Simulation summary

| Compound | System | Theory | Remark | Result |
|---|---|---|---|---|
| C2H6 adsorbed on dehydrated a-SiO2 with strained, exposed Si sites and a free OH density of 1.4 nm⁻² | molecularly adsorbed at 0.69 per nm² | r²SCAN+rVV10 | one small patch, and a learned potential made the glass; the surface is metastable, as it has a lower form | adsorption-induced deformation energy of the surface 0.01 eV; adsorbate deformation energy 0.01 eV; E_int between the deformed adsorbate and surface -0.36 eV; nonlocal dispersion contribution to the adsorption energy -0.23 eV |
| 3-hexyne adsorbed on hydroxylated α-Al2O3(0001), with 15.3 bridging OH per nm² | molecularly adsorbed at 0.73 per nm² | r²SCAN+rVV10 | - | adsorption-induced deformation energy of the surface 0.03 eV; adsorbate deformation energy 0.01 eV; E_int between the deformed adsorbate and surface -0.81 eV; nonlocal dispersion contribution to the adsorption energy -0.38 eV |
| SiHMe3 adsorbed on hydroxylated monoclinic HfO2(-111), with 2.3 terminal OH, 2.3 bridging OH and 2.3 H2O per nm² | molecularly adsorbed at 0.76 per nm² | r²SCAN+rVV10 | - | adsorption-induced deformation energy of the surface 0.08 eV; adsorbate deformation energy 0.04 eV; E_int between the deformed adsorbate and surface -0.81 eV; nonlocal dispersion contribution to the adsorption energy -0.36 eV |
| octafluorocyclobutane adsorbed on Si(100)-(2×1), with one Cl on each dimer atom | molecularly adsorbed at 0.85 per nm² | r²SCAN+rVV10 | - | adsorption-induced deformation energy of the surface 0.00 eV; adsorbate deformation energy 0.00 eV; E_int between the deformed adsorbate and surface -0.25 eV; nonlocal dispersion contribution to the adsorption energy -0.20 eV |
| H2S adsorbed on bare tetragonal SrTiO3(001) with SrO termination | molecularly adsorbed at 0.83 per nm² | r²SCAN+rVV10 | the real surface's reconstruction is left out; at best metastable, as a reacted form is lower in r2SCAN+rVV10 | adsorption-induced deformation energy of the surface 0.02 eV; adsorbate deformation energy 0.01 eV; E_int between the deformed adsorbate and surface -0.50 eV; nonlocal dispersion contribution to the adsorption energy -0.14 eV; ΔZPVE upon adsorption 0.07 eV; harmonic wavenumber of the highest-frequency adsorbate mode 2722 cm^-1 |
| TiCl4 on TiN(111) with θ(O) = 1 ML in the next N lattice positions and θ(H) = 1/3 ML on top of the O | molecularly adsorbed at 1.08 per nm² | r²SCAN+rVV10 | an idealized termination | adsorption-induced deformation energy of the surface 0.72 eV; adsorbate deformation energy 2.78 eV; E_int between the deformed adsorbate and surface -4.42 eV; nonlocal dispersion contribution to the adsorption energy -0.55 eV; ΔZPVE upon adsorption 0.03 eV; harmonic wavenumber of the highest-frequency adsorbate mode 567 cm^-1 |
| W(CO)6 adsorbate on the clean (110) surface of tungsten | molecularly adsorbed at 0.88 per nm² | r²SCAN+rVV10 | partly dissociated, with a bond stretched by over 18%; at best metastable, as a reacted form is lower in r2SCAN+rVV10 | adsorption-induced deformation energy of the surface 0.82 eV; adsorbate deformation energy 7.41 eV; E_int between the deformed adsorbate and surface -13.76 eV; nonlocal dispersion contribution to the adsorption energy -1.12 eV |
| XeF2 adsorbate on the (110) face of fluorinated rutile TiO2, 5.2 terminal F/nm² and 5.2 bridging F/nm² | molecularly adsorbed at 0.87 per nm² | r²SCAN+rVV10 | the surface is metastable, as it has a lower form | adsorption-induced deformation energy of the surface 0.02 eV; adsorbate deformation energy 0.00 eV; E_int between the deformed adsorbate and surface -0.34 eV; nonlocal dispersion contribution to the adsorption energy -0.16 eV; ΔZPVE upon adsorption 0.01 eV; harmonic wavenumber of the highest-frequency adsorbate mode 546 cm^-1 |
| AlCl3 adsorbate on the clean (110) surface of copper | molecularly adsorbed at 0.93 per nm² | r²SCAN+rVV10 | - | adsorption-induced deformation energy of the surface 0.11 eV; adsorbate deformation energy 1.82 eV; E_int between the deformed adsorbate and surface -4.46 eV; nonlocal dispersion contribution to the adsorption energy -0.51 eV; ΔZPVE upon adsorption 0.00 eV; harmonic wavenumber of the highest-frequency adsorbate mode 450 cm^-1 |
| InMe3 adsorbed on Ge(100)-(2×1), with one H on each dimer atom | molecularly adsorbed at 0.78 per nm² | r²SCAN+rVV10 | at best metastable, as a reacted form is lower in r2SCAN+rVV10 | adsorption-induced deformation energy of the surface 0.02 eV; adsorbate deformation energy 0.02 eV; E_int between the deformed adsorbate and surface -0.60 eV; nonlocal dispersion contribution to the adsorption energy -0.33 eV |
| adsorption of TiCl4 on Ta-terminated θ-TaN(0001) (bare) | molecularly adsorbed at 1.12 per nm² | r²SCAN+rVV10 | partly dissociated, with a bond stretched by over 18%; the surface is metastable, as it has a lower form; at best metastable, as a reacted form is lower in r2SCAN+rVV10 | adsorption-induced deformation energy of the surface 0.21 eV; adsorbate deformation energy 3.05 eV; E_int between the deformed adsorbate and surface -7.75 eV; nonlocal dispersion contribution to the adsorption energy -0.76 eV; ΔZPVE upon adsorption 0.02 eV; harmonic wavenumber of the highest-frequency adsorbate mode 424 cm^-1 |
| tBuNH2 adsorbed on Ru(0001), with a quarter layer of O in hcp hollows (2×2) | molecularly adsorbed at 0.99 per nm² | r²SCAN+rVV10 | - | adsorption-induced deformation energy of the surface 0.08 eV; adsorbate deformation energy 0.09 eV; E_int between the deformed adsorbate and surface -1.94 eV; nonlocal dispersion contribution to the adsorption energy -0.51 eV |
| atomic N adsorbed on β-Si3N4(0001) with 6.0 F and 6.0 NH per nm² | coverage 0.67 per nm² | r²SCAN+rVV10 | a bond of the surface opens | adsorption-induced deformation energy of the surface 4.15 eV; E_int between the deformed adsorbate and surface -5.46 eV; nonlocal dispersion contribution to the adsorption energy -0.11 eV; ΔZPVE upon adsorption 0.12 eV; harmonic wavenumber of the highest-frequency adsorbate mode 1349 cm^-1 |
| N2 adsorbed on bare GaN(10-10) | coverage 1.01 per nm², intact | r²SCAN+rVV10 | - | adsorption-induced deformation energy of the surface 0.01 eV; adsorbate deformation energy 0.00 eV; E_int between the deformed adsorbate and surface -0.29 eV; nonlocal dispersion contribution to the adsorption energy -0.11 eV; ΔZPVE upon adsorption 0.03 eV; harmonic wavenumber of the highest-frequency adsorbate mode 2422 cm^-1 |
| CO on pristine freestanding graphene | molecularly adsorbed at 0.77 per nm² | r²SCAN+rVV10 | - | adsorption-induced deformation energy of the surface 0.00 eV; adsorbate deformation energy 0.00 eV; E_int between the deformed adsorbate and surface -0.13 eV; nonlocal dispersion contribution to the adsorption energy -0.08 eV; ΔZPVE upon adsorption 0.01 eV; harmonic wavenumber of the highest-frequency adsorbate mode 2183 cm^-1 |
| H2S adsorbed at bare 4H-SiC (11-20) | molecularly adsorbed at 0.93 per nm² | r²SCAN+rVV10 | at best metastable, as a reacted form is lower in r2SCAN+rVV10 | adsorption-induced deformation energy of the surface 0.16 eV; adsorbate deformation energy 0.01 eV; E_int between the deformed adsorbate and surface -1.35 eV; nonlocal dispersion contribution to the adsorption energy -0.19 eV; ΔZPVE upon adsorption 0.10 eV; harmonic wavenumber of the highest-frequency adsorbate mode 2601 cm^-1 |